Calculations on the gas-phase dissociative electron attachment e⁻ + GeMe(vinyl) → GeMe⁻ + C2H3 with r²SCAN-D4//ωB97X-D3(BJ) (remark: not checked against measurements) yield a thermochemical threshold Eth(0 K) of 2.03 eV.